Calculated properties

formula  symmetry  case  functional  remark  configurational energy relative to the ordered R3m structure containing 43% unlike pairs [meV/atom]
Zn4Hg3Te7  R3m, No. 160  ordered R3m structure with 14% unlike-atom pairs  HSE06  doubtful: it includes the strain energy of another functional's geometry  0.686